First-principles data

rutile tin dioxide, Al$_{Sn}$–In$_{Sn}$, charge -1, spin 1/2, about Cs symmetry, nucleus: Sn with 6 O at 2.02 to 2.11 Å, 3.72 Å from the atom with the most spin | r2SCAN on HSE06 geometries (remark: the isotropic part lacks core polarization) | ¹¹⁹Sn isotropic hyperfine parameter 28.2 MHz | anisotropic part (A∥ − a)/2 of the ¹¹⁹Sn hyperfine interaction -0.39 MHz